Computed values

r2SCAN meta-GGA gives hexagonal SrHOF (P6_3mc, no. 186) (+3% shear strain between [1-100] and [11-20]) a strain energy of 0.757 meV/atom and a τ_shear of 0.601 GPa. PET-OMAD-S+D3(BJ) (machine-learned potential) gives triclinic C20H19NO4 (P-1, no. 2) (-1.2% biaxial strain in the (010) plane) a strain energy of 0.006 meV/atom and a mean in-plane normal stress in the tension-positive convention of -0.040 GPa. PET-OMAD-S (machine-learned potential) predicts that orthorhombic Y2Ga4ScAlN8 (Amm2, no. 38) (-3% uniaxial strain along [001]) has a strain energy of 2.617 meV/atom and an axial stress under uniaxial loading (tensile positive) of -1.846 GPa. DFT (PBEsol) gives orthorhombic LaTaN2O (Fmmm, no. 69) (+1.5% biaxial strain in the (100) plane, other dimensions held) a strain energy of 9.709 meV/atom and a mean in-plane normal stress in the tension-positive convention of 8.186 GPa. SevenNet-0 (machine-learned potential) gives tetragonal MgZn4STe4 (I-4m2, no. 119) (+3% uniaxial strain along [110]) a strain energy of 2.324 meV/atom and an axial stress under uniaxial loading (tensile positive) of 0.905 GPa. r2SCAN meta-GGA predicts that IrIn6O12 (R-3) (+1% uniaxial strain along [0001], other dimensions held) has a strain energy of 0.796 meV/atom and an axial stress under uniaxial loading (tensile positive) of 2.591 GPa. DFT (PBEsol) predicts that orthorhombic Ga6AsP5 (C222, no. 21) (-1.6% uniaxial strain along [010]) has a strain energy of 1.605 meV/atom and an axial stress under uniaxial loading (tensile positive) of -1.434 GPa. PET-OMat-S+D3(BJ) (machine-learned potential) predicts that rock-salt RbF (Fm-3m) (-2% uniaxial strain along [110]) has a strain energy of 0.952 meV/atom and an axial stress under uniaxial loading (tensile positive) of -0.651 GPa.